crystal	system	functional	remark	result
clean C54 TiSi$_2$(001) surface	Cl atom (in Cl2Si2; bonded to Si; one of 2 alike) of reacted Si2Cl6 (split into Cl2Si2 (on Si and Ti), 3 × Cl (on Ti) and Cl (on Si and Ti)), surface coverage 0.64 nm⁻²	RPBE ΔSCF on r²SCAN+rVV10 geometries	not checked against measurements; the thin slab distorts; the surface is metastable, as it has a lower form; other products may be lower	Cl 2p3/2 XPS chemical shift referenced to Cl bonded to Si in the free Si$_2$Cl$_6$ molecule after addition of the adsorbate-free surface's work function -3.88 eV
SiO$_2$(101) (α-cristobalite, single SiOH: 4.9 nm⁻²)	Cl atom (in C2H5Cl2HfO2; bonded to Hf; one of 2 alike) of the adsorbed product of the step O-HfCl3* + glycol → O-HfCl2(OCH2CH2OH)* + HCl (earlier: HfCl4 binds at O-H and loses Cl as HCl), surface coverage 0.61 nm⁻²	PBEsol ΔSCF on r²SCAN+rVV10 geometries	not checked against measurements; the product may have lower forms	Cl 2p3/2 XPS chemical shift referenced to the Cl atom bonded to Hf in the free HfCl$_4$ molecule -1.52 eV
bare (110)-oriented molybdenum surface	Cl atom (in Cl2Ti; bonded to Ti, and to Mo of the surface; one of 2 alike) of reacted TiCl4 (split into Cl2Ti (on Mo) and 2 × Cl (on Mo)), surface coverage 0.89 nm⁻²	RPBE ΔSCF on r²SCAN+rVV10 geometries	not checked against measurements; other products may be lower	Cl 2p3/2 XPS chemical shift referenced to Cl bonded to Ti in the free TiCl$_4$ molecule after addition of the adsorbate-free surface's work function -2.47 eV
bare (111)-oriented iridium surface	Cl atom (in Cl2Si; bonded to Si, and to Ir of the surface) of reacted SiH2Cl2 (split into Cl2Si (on Ir) and 2 × H (on Ir)), surface coverage 0.98 nm⁻²	PBEsol ΔSCF on r²SCAN+rVV10 geometries	not checked against measurements; other products may be lower	Cl 2p3/2 XPS chemical shift referenced to Cl bonded to Si in the free SiH$_2$Cl$_2$ molecule after addition of the adsorbate-free surface's work function -1.96 eV
bare (110)-oriented tungsten surface	Cl atom (in ClSi; bonded to Si) of the adsorbed product of the step SiH2Cl2 → SiH2Cl* + Cl*, surface coverage 0.88 nm⁻²	RPBE ΔSCF on r²SCAN+rVV10 geometries	not checked against measurements; the product may have lower forms	Cl 2p3/2 XPS chemical shift referenced to Cl bonded to Si in the free SiH$_2$Cl$_2$ molecule after addition of the adsorbate-free surface's work function -2.27 eV
bare Ge(100) in the p(2×2) buckled-dimer reconstruction	Cl atom (in Cl3Si; bonded to Si; one of 3 alike) of reacted SiCl4 (split into Cl3Si (on Ge) and Cl (on Ge)), surface coverage 0.78 nm⁻²	r²SCAN ΔSCF on r²SCAN+rVV10 geometries	not checked against measurements; other products may be lower	Cl 2p3/2 XPS chemical shift referenced to the Cl atom bonded to Si in the free SiCl$_4$ molecule -2.16 eV; initial-state Cl 2p3/2 chemical shift referenced to Si-bonded Cl in the free SiCl$_4$ molecule -0.38 eV; final-state relaxation contribution to the Cl 2p3/2 chemical shift from chlorine bonded to silicon in the free SiCl$_4$ molecule -1.78 eV
clean (-111)-oriented monoclinic ZrO$_2$ surface	Cl atom (bonded to Hf, and to 2 Zr of the surface) of intact adsorbed HfCl4, surface coverage 0.75 nm⁻²	r²SCAN ΔSCF on r²SCAN+rVV10 geometries	not checked against measurements; partly dissociated, with a bond stretched by over 18%	Cl 2p3/2 XPS chemical shift referenced to the Cl atom bonded to Hf in the free HfCl$_4$ molecule -2.50 eV; initial-state Cl 2p3/2 chemical shift referenced to Hf-bonded Cl in the free HfCl$_4$ molecule -1.02 eV; final-state relaxation contribution to the Cl 2p3/2 chemical shift from chlorine bonded to hafnium in the free HfCl$_4$ molecule -1.48 eV
adsorbate-free β-Ga$_2$O$_3$(010)	Cl atom (bonded to 2 Ga of the surface) of the adsorbed product of the step HfCl4 → HfCl3* + Cl*, surface coverage 0.73 nm⁻²	HSE06 ΔSCF on r²SCAN+rVV10 geometries	not checked against measurements; the surface is metastable, as it has a lower form; the product may have lower forms	Cl 2p3/2 XPS chemical shift referenced to the Cl atom bonded to Hf in the free HfCl$_4$ molecule -0.74 eV